At the r²SCAN level, La3Mo4O16F (P-1, no. 2) shows a density of 4.80 g/cm³, an energy above competing phases of 8 meV/atom and a cohesive energy of 6.19 eV/atom.

According to r²SCAN, Pd4Au3Zn (P4/mmm, no. 123) has a density of 14.25 g/cm³, an energy above competing phases of 8 meV/atom, a cohesive energy of 3.74 eV/atom and a states at Fermi level of 0.21 per eV per atom.

According to r²SCAN+rVV10, Tl2SrTe2 (R-3m, no. 166) has a density of 6.93 g/cm³, an energy above competing phases of 27 meV/atom and a cohesive energy of 3.33 eV/atom.

At the r²SCAN level, LaIr3 (R-3m, no. 166) shows a density of 16.02 g/cm³, an energy above competing phases of 4 meV/atom, a cohesive energy of 6.91 eV/atom and a states at Fermi level of 0.81 per eV per atom.

According to r²SCAN, TlZnF3 (Pm-3m, no. 221) has a density of 7.75 g/cm³, an energy above competing phases of -8 meV/atom and a cohesive energy of 3.59 eV/atom.

At the r²SCAN level, YZn11 (I41/amd, no. 141) shows a density of 7.36 g/cm³, an energy above competing phases of -2 meV/atom, a cohesive energy of 1.92 eV/atom and a states at Fermi level of 0.21 per eV per atom.

According to r²SCAN, Sr2CuFeO3S (P4/nmm) has a density of 5.26 g/cm³, an energy above competing phases of -5 meV/atom and a cohesive energy of 5.07 eV/atom.

At the r²SCAN level, BaSeF6 (R-3m, no. 166) shows a density of 4.61 g/cm³, an energy above competing phases of 41 meV/atom and a cohesive energy of 3.89 eV/atom.